Calculated properties

Calculations on Sr6Mg7H26 (space group C2/m) with r²SCAN (remark: has imaginary modes; without LO-TO splitting) yield a highest optical phonon frequency at Γ of 1511 1/cm. With r2SCAN+rVV10, we obtain for cubic CsPbCl3 (remark: without LO-TO splitting) a highest optical phonon frequency at Γ of 142 1/cm.